DFT results

[HSE06 ΔSCF on r²SCAN geometries] amorphous In-Ga-O with In:Ga = 1:1, O atom (of a hydroxyl; neighbours In at 2.11 Å (which has 5 O), In at 2.18 Å (5 O), In at 2.27 Å (6 O); H at 0.995 Å; 0.99 Å from the defect) at interstitial H (charge -1; as a hydroxyl; nearest metals Ga at 2.3 Å, Ga at 2.6 Å, In at 2.6 Å, Ga at 2.7 Å and In at 2.7 Å) (remark: a learned potential made the glass; metals trap two of the electrons, and in HSE06 such forms are almost never as stable as charge +1; includes a lasting rearrangement of the glass; without the cell's charged background, about 0.2 eV higher per unit of positive charge): ΔBE(O 1s) relative to the O mean in the defect-free film = 0.67 eV
[ωB97M-V/C-PCM//B3LYP-D4] aqueous cleavage of the Si-N bond of Si(OSi(OH)3)(OH)2-NHSiH3 (a cluster model of nitride with silica on it) by water (helped by NH3), with 3 extra explicit water molecules and 1 M etchant, via an associative route (remark: this method missed its lab check; the change with temperature is unreliable; ωB97M-V's Si-N barriers are far below those from measured etch rates): log10 of the per-bond transition state theory rate in s⁻¹ at 80 °C in 1 M etchant = 1.9
[TASK] regular Si-Si bond with added H and OH near the interface of SiO2 on Si(001) (model 3), located in Si, interface 1 at a distance of 1.6 Å (remark: one site in one model; one charge is only metastable; a lower structure may be missing; its rebonding leaves an atom further out short of a bond; its depth differs with its charge; the same calculation in HSE06 missed its lab check): Et − Ev (+1/0), Si = -0.67 eV
[DFT (r2SCAN)] amorphous indium gallium zinc oxide with an atomic ratio of In:Ga:Zn = 2:3:1, In atom (bonded to 5 O; 3.81 Å from the defect) at an O vacancy holding one H (charge +1; as H on metal; the missing O was bonded to 1 In and 2 Ga; nearest metals Ga at 1.8 Å, In at 1.9 Å, Ga at 2.8 Å, Ga at 3.3 Å and Ga at 3.4 Å) (remark: not checked against measurements; a learned potential made the glass; without the cell's charged background, about 0.2 eV higher per unit of positive charge; with the core hole its sign may differ): initial-state In 1s core-level shift (CLS) from the mean In binding energy in the defect-free film = 0.10 eV, initial-state In 1s core-level binding energy shift relative to the same atom in the defect-free structure = 0.14 eV
[HSE06-D3(BJ) on r²SCAN+rVV10 geometries] bilayer of PtSSe (S-Pt-Se from the bottom) on GaS midway between AbbA BaC and AbbA CbA stacking, bottom-up stacking notation, uppercase anions, strained into a commensurate 1×1 cell (remark: not checked against measurements; sensitive to the layer spacing, which this method didn't relax): total energy relative to the AbbA BaC-stacked bilayer = 17.53 meV per unit cell
[r²SCAN on r²SCAN+rVV10 geometries] 2×1-reconstructed Si(100) slab with both atoms of every dimer singly F-terminated, Al atom (bonded to 3 Cl, and to F of the surface) of intact adsorbed AlCl3, coverage 0.85 × 10¹⁴ cm⁻² (remark: at best metastable, as a reacted form is lower): ground-state partial charge on Al from Bader analysis = 2.41 e, q_Bader(Al) with the core hole (hole charge included) = 2.63 e, increase in the adsorbate's Bader electron population with the core hole (an overestimate of the charge transfer) = 0.17
[hybrid DFT (HSE06)] Mg substituting for Mo in free-standing monolayer 2H-MoSe₂ (remark: not checked against measurements): defect formation energy in the neutral charge state, with chemical potentials set by hcp Mg and bcc Mo = 3.33 eV
[r²SCAN with semicore states] amorphous Ga2O3, O atom (bonded to 3 Ga at 1.86 to 1.89 Å), defect-free, quenched sample 8 (remark: such values missed their lab check; a learned potential made the glass): ¹⁷O C_Q = 5.73 MHz
[LAK on r²SCAN geometries] amorphous indium gallium zinc oxide with an atomic ratio of In:Ga:Zn = 1:3:6, O atom (bonded to 1 In, 1 Ga and 2 Zn; 3.88 Å from the defect) at an O vacancy (charge +2; the missing O was bonded to 2 Ga and 1 Zn; nearest metals Ga at 1.8 Å, Zn at 1.9 Å, Ga at 2.7 Å, In at 3.1 Å and Zn at 3.1 Å) (remark: such values missed their lab check; a learned potential made the glass): ¹⁷O C_Q = 1.28 MHz
[DFT-PBEsol] scandium-doped HfO₂ in the polar Pca2_1 phase, Sc on 6.25% of cation sites with compensating V_O on 1.56% of O sites, (111) film, +1% biaxial strain, Hf₃₀Sc₂O₆₃ SQS cell, homogeneous polarization switching via the tetragonal phase (remark: not checked against measurements; the tetragonal structure is distorted): polarisation switching barrier = 59.7 meV per formula unit, end-point energy difference of the switching path (final minus initial) at fixed dopant arrangement = 6.4 meV per formula unit, half the switched polarization along c = 48.6 μC/cm2
[r²SCAN+rVV10] amorphous phase of GeSe, reaction Ge-Se + NH3 → Ge-NH2 + H-Se of one molecule with one Ge-Se bond, for a representative 2.4 Å Ge–Se bond, attacked Ge coordinated by 2 Se and 2 Ge, leaving Se by 2 Ge, Ge–Se–Ge angle 96° (remark: a learned potential made the glass; the highest of 2 saddles; the attacked bond doesn't fully break): calculated Γ-point band gap of the cell at the transition state = 1.02 eV
[ωB97M-V/SMD//B3LYP-D4] wet-etch step in which aqueous OH⁻ breaks the Zr-O bond of the ZrO₂ cluster model ZrF₃-OZr(OH)₃, with 3 extra water molecules treated explicitly, 1 mol L⁻¹ etchant, via hydrolysis (remark: this method missed its lab check; the metal has fewer neighbors than in many solids, so may react far more easily than its film; the metal may hold too few waters; ωB97M-V's barriers on metals are below measured ones; forms with a further bridge, which can be much lower, were left out): gas-phase ΔEel part of the activation Gibbs energy at 25 °C = 57.5 kJ mol⁻¹, continuum solvation correction ΔΔG_solv to the free-energy barrier at 25 °C = -1.5 kJ mol⁻¹, ZPE contribution to ΔG‡ at 25 °C = 2.8 kJ mol⁻¹
[DFT (r2SCAN)] LiF (Fm-3m), in shear on (001) along [110], other stresses relaxed (remark: on a k-mesh that may miss the band edges): calculated band gap at 0% shear strain = 10.31 eV, calculated band gap at 1.4% shear strain = 10.28 eV, calculated band gap at 3.5% shear strain = 10.21 eV, calculated band gap at 7% shear strain = 10.09 eV, calculated band gap at 10.5% shear strain = 9.96 eV, calculated band gap at 14% shear strain = 9.82 eV
[r²SCAN+rVV10] α-cristobalite SiO2(101) with 4.9 single silanols per nm², reaction O-Sn(OMe)3* + H2O → O-Sn(OH)(OMe)2* + MeOH (co-reactant's ligand exchange; following O-H* + Sn(OMe)4 → O-Sn(OMe)3* + MeOH; the grafted Sn is bonded to one O and one OH of the surface), 1.63 nm² cell: d(Sn–O) of the new bond in the product = 1.96 Å
[hybrid DFT (HSE06)] bixbyite indium(III) oxide (Ia3̄, no. 206), complex formed by a zirconium-for-indium substitution and the oxygen self-interstitial (Zr_In–Oᵢ), charge 0, spin 1/2, on the In site with 6 O at a mean 2.19 Å, about C1 symmetry, nucleus: O with 1 Zr at 2.01 Å, 1 O at 2.09 Å and 1 In at 2.10 Å, part of the defect and with the most spin (remark: this charge is never the stable one): atomic p spin population ρp (PAW sphere) = 0.491 electrons
[r²SCAN+rVV10] SnGeSeTe monolayer of the SnS structure type whose top side carries Ge and Te and whose bottom side carries Sn and Se, geometry optimization started from a polar phase (remark: not checked against measurements): distance from 5-fold coordinated tin to the nearest selenium atom = 2.81 Å, longest Sn-Se distance for 5-coordinate Sn = 3.34 Å, r(Sn–Te) at the 5-coordinate Sn site = 2.90 Å, r(Ge–Se) at the 5-coordinate Ge site = 2.51 Å, distance from 5-fold coordinated germanium to the nearest tellurium atom = 2.83 Å, longest Ge-Te distance for 5-coordinate Ge = 3.34 Å
[ωB97M-V/SMD//B3LYP-D4] second transition state in the aqueous cleavage of the Si-O bond of SiH(CH3)2-OSiH3 (a cluster model of a silylated oxide or low-k film) by OH⁻, 3 further explicit waters, etchant at 1 mol/L, associative path; at this point: Si-O breaks: bond order (Wiberg) of the Si–O linkage to the departing fragment = 0.18, intrinsic atomic orbital (IAO) charge on the Si center = 1.37 e, IAO charge q(O) of the leaving atom = -1.07 e
[B3LYP-D4/C-PCM] the first transition state in the aqueous oxidation of the Si-Si bond of SiHF-Si on an edge of a ten-atom cage cut from silicon and capped with H, as on a (100) face (a cluster model of silicon) by H2O2 with HF, 3 further explicit waters, etchant at 1 mol/L, its parts already together, multistep oxidation; at this point: Si-O forms and H transfer: Si(central)–Si(leaving) bond length = 2.360 Å, imag. freq. (abs. value) = 436 cm-1, forming Si–O bond distance = 2.106 Å, ∠(incoming group···central atom–leaving group) = 84 degrees
[r²SCAN+rVV10] polar orthorhombic (Pca21) ZrO2 with Sr on 3.12% of the cation sites and Ta on 6.25% of the cation sites, stress-free, one quasi-random Zr29Ta2SrO64 cell, uniform polarization reversal with the polar and spacer layers swapping roles: cell volume per cation at the saddle point = 34.20 Å3, calculated band gap Eg (at the transition state) = 4.37 eV
[DFT-PBEsol] 3C-silicon carbide (F4̄3m, no. 216), fluorine-for-carbon substitution (FC), +2 charge state with 1 unpaired e⁻ (remark: from a small supercell, whose images affect the defect strongly; rough, as an atom is too loosely held to be harmonic): on-site force constant of F along the softest direction = 1.7 eV/Å², on-site force constant of F along the intermediate principal axis = 1.7 eV/Å², on-site IFC of F (stiffest axis) = 3.4 eV/Å²
[optB86b-vdW on r²SCAN geometries] Pd2Si (P-62m), Ti migration by the vacancy mechanism, on Pd's site, paired with a vacancy of Pd (remark: the same calculation in r2SCAN missed its lab check): activation energy for diffusion with a frozen-in vacancy concentration = 1.37 eV
[rev-vdW-DF2//r²SCAN+rVV10] hydroxylated anatase TiO₂(001) surface with a terminal OH density of 4.7 nm⁻², reaction OH* + NH3 → NH2* + H2O (surface group's replacement), 1.28 nm² surface cell (remark: not checked against measurements; a barrierless path may exist; the barrier may be largely the molecule's release from another site): activation energy with respect to the adsorbed reactant = 1.20 eV, energy of the transition state above the separated reactants = 0.47 eV, energy barrier of the reverse surface reaction, from adsorbed products = 0.13 eV, Ea,overall incl. desorption (largest energy increase from any state to a later one) = 1.50 eV
[RPBE] Ta in the symmetric tilt Σ3(111)/[11̄0] GB of fcc Ir, 0.77 nm² per solute atom (remark: only its sign in r2SCAN was checked against measurements): Rice-Wang strengthening energy per solute atom (positive = strengthening, negative = embrittling), solute in its most stable site on either fracture surface = -0.29 eV
[PBEsol on r²SCAN geometries] interstitially incorporated Y in amorphous TiN, relaxed from the largest voids, site-averaged (remark: not checked against measurements; a learned potential made the glass; an estimate, as the glass settled further at some sites): heat of solution relative to bulk Y = -0.80 eV